Calculated properties

stannite Ag2CdGeSe4 [I-42m] by r²SCAN+rVV10 → calculated Eg^dir 0.28 eV